| Crystal | Space group | Case | Theory | Remark | Result |
|---|---|---|---|---|---|
| Zn2SeS | P3m1 | Se on Zn's site, site 1b at 1/3 2/3 0.48, in the growth that favours it most | r2SCAN with HSE06 band edges | further charges may be stable | formation energy with Fermi level at valence band top (charge +2) 1.08 eV; formation energy with Fermi level at valence band top (charge +1) 1.36 eV; formation energy with Fermi level at valence band top (charge 0) 2.12 eV; formation energy with Fermi level at valence band top (charge -1) 3.94 eV; formation energy with Fermi level at valence band top (charge -2) 5.56 eV |
| Cu2BeSiS4 | I-42m | S vacancy | DD-RSH-CAM | - | transition level above valence band (+2/0) 0.22 eV; transition level below conduction band (+2/0) 3.07 eV; transition level above valence band (0/-1) 2.33 eV; transition level below conduction band (0/-1) 0.96 eV; transition level above valence band (-1/-2) 2.51 eV; transition level below conduction band (-1/-2) 0.77 eV |
| Ga4AsP3 | P-43m | C on As's site | HSE06 | - | transition level above valence band (0/-1) 0.05 eV; transition level below conduction band (0/-1) 1.89 eV |
| Cs₂Bi₂MnS₅ | Pnma | (101) face, terminated by S over Mn | r2SCAN+rVV10 | - | filled surface states above valence top 0.26 eV; tensile surface stress averaged over directions 0.3 N/m |
| SrCaZnSbAs | Cmc2₁ | (130) face, terminated by Ca over Zn, from the bulk band edges | r2SCAN+rVV10 | - | ionization energy 3.17 eV |
| LiSrP | P6₃/mmc | (10-11) face, terminated by half a plane of Sr over Li | r2SCAN | - | surface energy 0.75 J/m2 |
| TiSiTe₃ | R-3 | - | HSE06 | - | theoretical layer band gap 0.68 eV |
| Sc2TeSe2 | Immm | N on Se's site, in the growth that favours it most | r2SCAN+rVV10 with HSE06 band edges | - | formation energy with Fermi level at valence band top (charge 0) 1.60 eV; formation energy with Fermi level at valence band top (charge -1) 1.61 eV |